{"compound": "low-density amorphous structure of InGaZnO₄ at 5.24 grams per cubic centimetre", "system": "Ga atom (bonded to 5 O; 3.67 Å from the defect) at interstitial H (charge -1; as a hydroxyl; nearest metals In at 2.6 Å, Zn at 2.6 Å, Ga at 3.0 Å, Ga at 3.0 Å and Ga at 3.1 Å)", "method": "HSE06 on r2SCAN geometries", "remark": "such values missed their lab check; a learned potential made the glass; metals trap two of the electrons, and in HSE06 such forms are almost never as stable as charge +1", "quadrupole coupling C_Q of ⁷¹Ga [MHz]": 19.1}
{"compound": "Al3Hf", "space_group": "I4/mmm", "system": "randomly placed Hf vacancies, D022 structure, 6.2 per 100 lattice sites, or 25% of the Hf sites", "method": "GGA-PBEsol", "density [g/cm³]": 5.39, "volume change from the perfect crystal with as many sites (uncertain by 0.5 points or more) [%]": -2.4}
{"compound": "an isolated pair of neutral In and Hf atoms", "system": "lowest electronic state found, spin-unrestricted", "method": "scalar-relativistic Hartree-Fock", "remark": "unlike r2SCAN's", "net number of unpaired spins (0.6 Å apart)": 5, "net number of unpaired spins (0.7 Å apart)": 5, "net number of unpaired spins (0.8 Å apart)": 5, "net number of unpaired spins (0.9 Å apart)": 5, "net number of unpaired spins (1.5 Å apart)": 5, "net number of unpaired spins (1.6 Å apart)": 5}
{"compound": "clean (100) surface of silicon with buckled dimers in a p(2×2) arrangement", "system": "one impact of a neutral 15 eV Ar atom, incident along the normal, aimed at a point 0.1 Å from the middle of the widest gap between the top atoms, on a line that passes 2.00 Å from Si 1.4 Å below the top and 0.10 Å from Si 2.7 Å below the top, slab at 0 K, depths below the host's highest atom, negative above it", "method": "r2SCAN molecular dynamics", "remark": "one trajectory, not a mean", "gain in potential energy (at 1.3 fs) [eV]": -0.02, "gain in potential energy (at 8.9 fs) [eV]": 0.04, "gain in potential energy (at 16.6 fs) [eV]": 0.36, "gain in potential energy (at 24.4 fs) [eV]": 1.48, "gain in potential energy (at 32.8 fs) [eV]": 4.65, "gain in potential energy (at 46.5 fs) [eV]": 9.28}
{"compound": "the gas-phase dissociative ionization e⁻ + SrI2 → SrI + I⁺ + 2 e⁻", "method": "r2SCAN-D4//ωB97X-D3(BJ)", "remark": "not checked against measurements", "thermochemical threshold energy at 0 K [eV]": 14.08}
{"compound": "4H-SiC", "space_group": "P63mc", "system": "vacancy of Si, on the hexagonal site of Si, net spin 2 μB at charge 0 and 3 μB at charge -1, in a metastable form at charge 0", "method": "HISS", "remark": "may be a broken-symmetry spin state; such values missed their lab check", "emission width at 0 K (electron capture at charge 0) [eV]": 0.33, "emission width at 0 K (hole capture at charge -1) [eV]": 0.33}
{"compound": "hydroxylated α-Al2O3(0001), with 15.3 bridging OH per nm²", "system": "gain peak (mostly the O-H stretch of hydrogen-bonded OH bonded to two Al and Hf; the higher in wavenumber of 2 such) in the infrared difference spectrum (after less before, reacting groups only, field normal to the surface, 20 cm-1 line width) of the step O-H* + HfCl4 → O-HfCl3* + HCl, 1.4 nm² cell", "method": "r2SCAN+rVV10", "remark": "not checked against measurements; the product may have lower forms", "infrared intensity gained (per cell, as that of one line of the same height) [km/mol]": 5.2}
{"compound": "CaPtGe", "space_group": "Pnma, #62", "system": "at the r2SCAN equilibrium geometry, lattice constants ordered b < a < c", "method": "r2SCAN + spin-orbit coupling", "ballistic conductance per area (across the (111) plane) [×10¹⁵ S/m²]": 0.440}
{"compound": "bare Mo(110)", "system": "C atom (bonded to H and 2 C, and to Mo of the surface; one of 2 alike) of intact adsorbed RuCp2, coverage 0.89 per nm²", "method": "RPBE ΔSCF on r2SCAN+rVV10 geometries", "remark": "its lab check passed, but had no case like this; partly dissociated, with a bond stretched by over 18%", "core-level C 1s binding energy (from the Fermi level, calibrated to one measured line) [eV]": 283.85}
{"compound": "amorphous InGaZnO_x (In/Ga/Zn molar ratio 3/1/1)", "system": "Zn atom (bonded to 5 O; 3.35 Å from the defect) at an O vacancy (charge 0; the missing O was bonded to 2 In and 1 Zn; nearest metals In at 1.7 Å, Zn at 1.8 Å, In at 1.9 Å, In at 3.3 Å and Zn at 3.3 Å)", "method": "r²SCAN", "remark": "not checked against measurements; a learned potential made the glass; it may ionize in a larger cell; includes a lasting rearrangement of the glass; with the core hole its sign may differ", "initial-state Zn 1s binding-energy shift (relative to its element's mean in the defect-free film) [eV]": -0.05, "initial-state Zn 1s binding-energy shift (relative to the same atom without the defect) [eV]": 0.15}
{"compound": "F-terminated β-Ga₂O₃(010) (11.6 F/nm²)", "system": "ligand transfer F* + Al(C2H5)3 → C2H5* + AlF(C2H5)2, which hands C2H5 to a top Ga atom (originally bonded to 3 F and 2 O), in-plane supercell area: 1.37 nm2", "method": "r2SCAN+rVV10", "remark": "not checked against measurements; a ligand has nearly transferred in the adsorbed state; the surface is metastable, as it has a lower form", "adsorption energy before reaction (negative if bound) [eV]": -2.78}
{"compound": "hydrogenated amorphous silicon nitride (SiN:H) with 20% H (modelled as Si44N62H26)", "system": "one CO molecule, at one cell's lowest site, centred 2.26 Å from the nearest atom of the undisturbed glass, closest contact C to H 2.28 Å", "method": "PBE0-D3(BJ) on r2SCAN+rVV10 geometries", "remark": "not checked against measurements; the glass is a bond-switching model; for the intact gas, which may also react with the glass", "solution energy (from the free gas, negative if bound) [eV]": -0.08}
{"compound": "α-quartz SiO₂", "system": "C atom occupying an O lattice site, lowest-energy structure taken separately for each charge", "method": "DD-r2SCAN", "remark": "the supercell may bias an open shell's anisotropy; not checked against measurements", "lowest principal value of the elastic dipole (positive if it expands the crystal) (charge 0) [eV]": -0.4, "middle principal value of the elastic dipole (positive if it expands the crystal) (charge 0) [eV]": 1.1, "highest principal value of the elastic dipole (positive if it expands the crystal) (charge 0) [eV]": 7.3}
{"compound": "La₇Ni₁₆", "space_group": "I-42m, #121", "system": "r2SCAN-relaxed structure", "method": "LAK", "mean Fermi velocity [×10⁵ m/s]": 1.84}
{"compound": "vitreous ZrSiO₄", "system": "one He atom, closest guest–host pair He···O at 2.18 Å, in one cell's bottleneck, bounded by a ring of 2 Zr, 3 Si and 5 O and centred 1.96 Å from the nearest atom of the glass without the guest", "method": "rev-vdW-DF2 on r2SCAN+rVV10 geometries", "remark": "the same calculation in r2SCAN+rVV10 missed its lab check on average over such films; a learned potential made the glass", "barrier to permeation (highest point of the easiest path through the glass, relative to the free gas) [eV]": 0.77, "barrier to diffusion (highest point of the easiest path through the glass, relative to the lowest site) [eV]": 0.75}
{"compound": "amorphous HfO2", "system": "one Ne atom, at one cell's bottleneck, centred 1.56 Å from the nearest atom of the undisturbed glass, closest contact Ne to O 2.21 Å", "method": "PBE0-D3(BJ) on r2SCAN+rVV10 geometries", "remark": "not checked against measurements; a learned potential made the glass; bonds of the glass change; the gas only turns or shifts at the saddle; a structure isn't fully relaxed", "barrier to diffusion (highest point of the easiest path through the glass, relative to the lowest site) [eV]": 2.14}
{"compound": "hexagonal La₂O₃", "space_group": "P-3m1, #164", "system": "Mn atom occupying a La lattice site, M_tot = 2 μ_B at q = +2, M_tot = 3 μ_B at q = +1", "method": "DD-r2SCAN", "remark": "one charge is never the lowest (negative U); such values missed their lab check", "vertical emission energy if radiative (electron capture at charge +2) [eV]": 2.70, "vertical photoionization energy (electron release from charge +1) [eV]": 5.73}
{"compound": "CH₃N on Si-terminated tetragonal MoSi₂(112)", "method": "rev-vdW-DF2", "net Bader charge on the adsorbate [e]": -1.41, "work function change on adsorption (one adsorbate per 1.24 nm²) [eV]": -0.32, "highest harmonic wavenumber of the adsorbate [cm-1]": 3001}
{"compound": "missing oxygen atom in amorphous In-Ga-Zn oxide with In, Ga and Zn in the atomic ratio 10:1:1", "system": "realization no. 1 of the 177-atom cell", "method": "HSE", "remark": "a learned potential made the glass; not checked against measurements; the RPA puts such levels lower in energy", "transition level below conduction band (+2/0, between each charge's most stable site) [eV]": -0.53}
{"compound": "single Ru adatom on Ti-substituted Co(0001) (Ti in 1/4 of the top layer)", "method": "transition-state theory on RPBE", "remark": "not checked against measurements; the added element's arrangement is assumed", "rate per path of hopping in the easiest direction (25 °C) [s⁻¹]": 610, "rate per path of hopping in the easiest direction (100 °C) [s⁻¹]": 52000, "rate per path of hopping in the easiest direction (250 °C) [s⁻¹]": 8.4e+06, "rate per path of hopping in the easiest direction (400 °C) [s⁻¹]": 1.4e+08}
{"compound": "bare W(110) surface", "system": "reaction Mo(NMe2)4 → C8H23MoN4* + H* (by C-H scission; Mo(NMe2)4 = tetrakis(dimethylamido)molybdenum) at a full inhibitor layer of acetic acid (bound by AcOH → C2H3O2* + ½ H2; 7.4 per nm²), less one molecule per cell,, 1.48 nm² periodic slab model", "method": "optB88-vdW//r2SCAN+rVV10", "remark": "not checked against measurements; an unconfirmed saddle; the inhibitors move aside, over an unknown barrier", "transition-state energy (relative to the separated reactants) [eV]": 1.64, "activation barrier (from the adsorbed state) [eV]": 2.24, "shift of the transition-state energy by the inhibitor (inhibited less uninhibited surface, each at its best site) [eV]": 5.28}
{"compound": "bond scission step c-[C(CC)CHCHC(CO)CHCH]* → c-[C(CC)CHCHCCHCH]* + CO* on Ru(10-11)", "method": "r2SCAN+rVV10//rev-vdW-DF2", "remark": "the same calculation in rev-vdW-DF2 missed its lab check", "activation barrier from the adsorbed reactant [eV]": 1.02}
{"compound": "c-[CCH₂CH₂CH(O)CHCH₂CH₂CH]* + O* → c-[CCH(O)CH₂CH₂CCHCH₂CH₂]* + OH* on Rh(211)", "method": "rev-vdW-DF2", "remark": "this method missed its lab check", "activation barrier from the separately adsorbed reactants [eV]": 1.54}
{"compound": "first transition state in the aqueous cleavage of the Si-N bond of Si(OH)3-NH2 (a cluster model of silicon nitride) by H3PO4 with H3O⁺", "system": "3 further explicit waters, etchant at 1 mol/L, its parts already together, associative path; at this point: Si-O forms", "method": "B3LYP-D4/C-PCM", "Si-N distance (bond to the leaving group) [Å]": 1.867, "magnitude of the imaginary frequency [cm-1]": 147, "Si-O distance (forming bond) [Å]": 2.351, "angle between the forming bond and the bond to the leaving group [degrees]": 174}
{"compound": "gaseous SiHClBr⁺", "system": "singlet, cation of: bromochlorosilyl radical", "method": "ωB97X-D3(BJ)", "Hirshfeld charge on the Si atom [e]": 0.65, "Hirshfeld charge on the H atom [e]": 0.04, "Hirshfeld charge on the Cl atom [e]": 0.12, "Hirshfeld charge on the Br atom [e]": 0.20}
{"compound": "gaseous As(vinyl)⁻", "system": "doublet, anion of: vinylarsenic", "method": "ωB97X-D3(BJ)", "zero-point energy [eV]": 1.098, "lowest harmonic wavenumber [cm-1]": 291, "highest harmonic wavenumber [cm-1]": 3184}
{"compound": "gas-phase electron-impact dissociative ionization CH₂CHO + e⁻ → CHCHO⁺ (rearranged) + H + 2e⁻", "system": "parent molecule: vinoxy radical", "method": "ωB97M-V//ωB97X-D3(BJ)", "remark": "not checked against measurements", "thermochemical threshold energy at 0 K [eV]": 11.03}
{"compound": "Cu", "space_group": "Fm-3m, #225", "system": "W impurity on the (100) surface, stepped (9 -1 1) surface without reconstruction, 11.4 Å terraces, steps parallel to [011], one first-layer Cu at the bottom of the step replaced by W every 7.6 Å along the step", "method": "GGA-PBEsol", "magnetic moment of W [μB]": 0.0}
{"compound": "amorphous In-Ga-Zn oxide (In:Ga:Zn = 4:1:1)", "system": "O atom (bonded to 2 In, 1 Ga and 1 Zn at 1.88 to 2.33 Å), defect-free, quenched sample 1", "method": "HSE06 on r2SCAN geometries", "remark": "such values missed their lab check; a learned potential made the glass", "quadrupole coupling C_Q of ¹⁷O [MHz]": 4.01}
{"compound": "bond scission of adsorbed SiICH₃ that gives CH₃* and SiI* on Si-terminated C54-type TiSi₂(111)", "method": "rev-vdW-DF2", "remark": "not checked against measurements", "reaction energy (each species adsorbed separately) [eV]": 0.36}
{"compound": "CH₃F-adsorbed hydroxylated anatase TiO₂ (001) surface, 4.7 terminal OH groups/nm²", "system": "0.78 intact molecules per nm²", "method": "r2SCAN+rVV10", "remark": "not checked against measurements; the real surface's reconstruction is left out", "adsorption energy (negative if bound) [eV]": -0.41}
{"compound": "the gas-phase reaction Mo(NtBu)2I2 → Mo(NtBu)2I + I", "method": "r2SCAN-D4//PBE0-D3(BJ)", "bond dissociation enthalpy at 298 K [kJ/mol]": 292.3}